Calculated properties

Q: What does PET-OMat-S (machine-learned potential) give for Heusler MnFe2Si (ε_biax = -1.6% in the (110) plane) (remark: without LO-TO splitting)?
A: The highest Γ-point phonon frequency is 376 cm^-1.

Task: estimate the PET-OMat-S (machine-learned potential) result for Cu4SiP (R-3m) (remark: without LO-TO splitting).
Answer: highest Γ-point phonon frequency 334 cm^-1

Task: estimate the r2SCAN result for tetragonal ordered HgS0.2Se0.8 (I4/mmm, #139) (remark: without LO-TO splitting).
Answer: highest Γ-point phonon frequency 190 cm^-1

Task: estimate the r2SCAN result for tetragonal ordered ZnSn0.5Si0.5As2 (I-42m, #121) (+1.6% biaxial strain parallel to (001), zero out-of-plane strain) (remark: without LO-TO splitting).
Answer: highest Γ-point phonon frequency 389 cm^-1

Q: What does PBEsol give for ScZr3 (P4/mmm) (remark: without LO-TO splitting)?
A: The highest Γ-point phonon frequency is 176 cm^-1.

Task: estimate the BEEF-vdW result for A15 V3As (remark: without LO-TO splitting).
Answer: highest Γ-point phonon frequency 304 cm^-1

Task: estimate the MACE-MPA-0 (machine-learned potential) result for rhombohedral AuGaS2 (R-3m, #166) (remark: without LO-TO splitting).
Answer: highest Γ-point phonon frequency 408 cm^-1

Task: estimate the PBEsol result for orthorhombic Na4CuI5 (Immm, #71) (remark: without LO-TO splitting).
Answer: highest Γ-point phonon frequency 178 cm^-1

Q: What does LDA give for Ca2CdNi2 (Immm) (remark: without LO-TO splitting)?
A: The highest Γ-point phonon frequency is 230 cm^-1.

Q: What does r2SCAN give for orthorhombic Sc3SeP2 (Immm, #71) (remark: without LO-TO splitting)?
A: The highest Γ-point phonon frequency is 333 cm^-1.

Q: What does PET-OMat-S (machine-learned potential) give for tetragonal Ti3Zn2Ga (P4/mmm, #123) (ε_biax = -0.75% in the (001) plane) (remark: without LO-TO splitting)?
A: The highest Γ-point phonon frequency is 250 cm^-1.

Task: estimate the LDA result for Cs2MoOF5 (I4mm) (remark: without LO-TO splitting).
Answer: highest Γ-point phonon frequency 953 cm^-1

Task: estimate the HISS result for rhombohedral BaB2PbO6 (R-3, #148) (remark: without LO-TO splitting).
Answer: highest Γ-point phonon frequency 1269 cm^-1

Q: What does r2SCAN give for PbHg3S2Te2 (R3m) (remark: doubtful: differences from other cells or methods may come from unequal k-meshes, smearings or other settings; without LO-TO splitting)?
A: The highest Γ-point phonon frequency is 226 cm^-1.

Task: estimate the HSE06 result for tetragonal TaPd (P4/nmm, #129) (ε_biax = +1.5% in the (001) plane) (remark: without LO-TO splitting).
Answer: highest Γ-point phonon frequency 197 cm^-1

Task: estimate the PBEsol result for tetragonal Nb3TiMo4 (P4/mmm, #123) (remark: without LO-TO splitting).
Answer: highest Γ-point phonon frequency 282 cm^-1

Task: estimate the r2SCAN+D4 result for rhombohedral MgCaO2 (R3m, #160) (at a pressure of 4 GPa) (remark: without LO-TO splitting).
Answer: highest Γ-point phonon frequency 590 cm^-1

Task: estimate the HSE06 result for cubic MnAu2Ga (Fm-3m, #225) (under uniaxial strain of +2.4% in the [110] direction, other dimensions fixed) (remark: without LO-TO splitting).
Answer: highest Γ-point phonon frequency 165 cm^-1

Task: estimate the SevenNet-0 (machine-learned potential) result for rhombohedral AlPbP (R3m, #160) (remark: without LO-TO splitting).
Answer: highest Γ-point phonon frequency 419 cm^-1

Q: What does PBEsol give for monoclinic RbAgAu2Se2 (C2/m, #12) (remark: without LO-TO splitting)?
A: The highest Γ-point phonon frequency is 254 cm^-1.

Task: estimate the LDA result for chalcopyrite zinc tin arsenide (I-42d, #122) (ε_biax = -0.5% in the (001) plane) (remark: without LO-TO splitting).
Answer: highest Γ-point phonon frequency 255 cm^-1

Task: estimate the MACE-MPA-0 (machine-learned potential) result for tetragonal Sc2HfAlC (P4/mmm, #123) (remark: without LO-TO splitting).
Answer: highest Γ-point phonon frequency 429 cm^-1

Q: What does HSE06 give for tetragonal HfPtO4 (I4_1md, #109) (keeping the GePtO4 lattice) (remark: without LO-TO splitting)?
A: The highest Γ-point phonon frequency is 1004 cm^-1.

Q: What does MACE-MPA-0 (machine-learned potential) give for hexagonal Zn7Sb (P-6m2, #187) (remark: without LO-TO splitting)?
A: The highest Γ-point phonon frequency is 164 cm^-1.